DFT results

When a slab model of the orthorhombic Pca21 Hf$_{0.5}$Zr$_{0.5}$O$_{2}$ (111) surface (free-standing, 5 cation layers) (polarization along the c axis, alternating Hf/Zr layers, NH$_{2}$⁻ added to the positive side and H⁺ to the negative side, 1 of each per 45 Å² surface cell) is calculated with r2SCAN on r2SCAN+rVV10 geometries (remark: not checked against measurements), the γ$_{surf}$ (mean of both faces, relative to the crystal and free NH3 at 0 K) is 1.10 J m-2, the relative energy ΔE taking the bulk m-phase (P21/c) and isolated NH$_{3}$ at 0 K as zero is 365.7 meV per cation, the parent bulk phase energy with the monoclinic (P21/c) bulk set to zero is 54.6 meV per cation and the energy of reaction of the pristine film with NH$_{3}$, per charge pair formed on its faces (negative if exothermic) is -1.788 eV. When a vacuum-separated HfO$_{2}$ (001) slab containing 6 cation planes and constructed from the antipolar orthorhombic structure (space group Pbca) (indexed with a = 10.0 Å, b = 5.2 Å, c = 5.0 Å, slab cell relaxed in plane, per-area values normalized to the as-cut area, no adsorbates) is calculated with PBEsol on r2SCAN+rVV10 geometries (remark: not checked against measurements), the γ$_{surf}$ (mean of both faces) is 1.76 J m-2, the ΔE$_{tot}$ w.r.t. the bulk P21/c phase is 519.1 meV per cation, the parent bulk phase energy with the monoclinic (P21/c) bulk set to zero is 42.3 meV per cation and the vacuum-level difference ΔE$_{vac}$ between the two sides (absolute value) is 0.00 eV. We ran PBEsol on r2SCAN+rVV10 geometries on a slab model of the orthorhombic Pca21 ZrO$_{2}$ (010) surface (free-standing, 6 cation layers) (polar along c, each face carrying 3 H$_{2}$O per 27 Å² surface cell) (remark: the same calculation in r2SCAN+rVV10 missed its lab check) and found that its γ$_{surf}$ (mean of both faces, relative to the crystal and free H2O at 0 K) is -0.56 J m-2 and its integral adsorption energy per H$_{2}$O, starting from the uncovered film (negative for exothermic uptake) is -1.268 eV.